Simulation summary

oxygen interstitial (O_i) in amorphous In-Ga oxide with In:Ga = 1:1, charge 0, as a peroxide ion, with O bonded to Ga at 1.90 Å, In at 2.18 Å, In at 2.53 Å, and O bonded to In at 2.13 Å, In at 2.43 Å by r2SCAN (remark: a learned potential made the glass) => d(O–O) 1.478 angstrom, highest harmonic frequency from a partial Hessian of the defect atoms only 880 cm⁻¹, mean Bader charge on those oxygen atoms -0.71 e
O at an interstitial site in low-density amorphous InGaZnO$_{4}$, ρ = 4.75 g cm⁻³, charge 0, as a peroxide ion, with O bonded to Ga at 1.84 Å, and O bonded to Zn at 1.90 Å, In at 2.18 Å by r2SCAN (remark: a learned potential made the glass) => d(O–O) 1.484 angstrom, highest harmonic frequency from a partial Hessian of the defect atoms only 904 cm⁻¹, mean Bader charge on those oxygen atoms -0.69 e
interstitial O$_{2}$ in a-InGaZnO with In:Ga:Zn = 2:3:1, charge -2, as a peroxide ion, with O bonded to Ga at 2.10 Å, Ga at 2.11 Å, and O bonded to Ga at 2.07 Å, Ga at 2.15 Å, Ga at 2.26 Å by r2SCAN (remark: a learned potential made the glass) => d(O–O) 1.454 angstrom, highest harmonic frequency from a partial Hessian of the defect atoms only 932 cm⁻¹, mean Bader charge on those oxygen atoms -0.73 e
an interstitial O2 molecule in amorphous In-Ga-Zn oxide (In:Ga:Zn = 10:1:1), charge -1, as a superoxide ion, with O bonded to In at 2.30 Å, and O bonded to In at 2.30 Å by r2SCAN (remark: a learned potential made the glass) => d(O–O) 1.325 angstrom, highest harmonic frequency from a partial Hessian of the defect atoms only 1177 cm⁻¹, mean Bader charge on those oxygen atoms -0.40 e
interstitial O$_{2}$ in a-InGaZnO with In:Ga:Zn = 1:3:6, charge -2, as a peroxide ion, with O bonded to Zn at 2.12 Å, In at 2.21 Å, and O bonded to Zn at 2.01 Å, Ga at 2.02 Å by r2SCAN (remark: a learned potential made the glass) => d(O–O) 1.485 angstrom, highest harmonic frequency from a partial Hessian of the defect atoms only 866 cm⁻¹, mean Bader charge on those oxygen atoms -0.70 e
interstitial O$_{2}$ in a-InGaZnO with In:Ga:Zn = 1:2:1, charge 0, as a triplet O2 molecule, with O bonded to no metal, and O bonded to no metal by r2SCAN (remark: a learned potential made the glass) => d(O–O) 1.206 angstrom, highest harmonic frequency from a partial Hessian of the defect atoms only 1576 cm⁻¹, mean Bader charge on those oxygen atoms -0.04 e
oxygen interstitial (O_i) in a-In-Ga-Zn-O with In:Ga:Zn = 1:4:1, charge 0, as a peroxide ion, with O bonded to Ga at 2.06 Å, In at 2.26 Å, Zn at 2.29 Å, and O bonded to Ga at 1.97 Å, In at 2.17 Å by r2SCAN (remark: a learned potential made the glass) => d(O–O) 1.468 angstrom, highest harmonic frequency from a partial Hessian of the defect atoms only 924 cm⁻¹, mean Bader charge on those oxygen atoms -0.72 e
interstitial O$_{2}$ in amorphous In-Ga-O (In:Ga = 1:2), charge -2, as a peroxide ion, with O bonded to Ga at 2.00 Å, Ga at 2.07 Å, and O bonded to Ga at 1.95 Å, Ga at 2.13 Å by r2SCAN (remark: a learned potential made the glass) => d(O–O) 1.457 angstrom, highest harmonic frequency from a partial Hessian of the defect atoms only 922 cm⁻¹, mean Bader charge on those oxygen atoms -0.71 e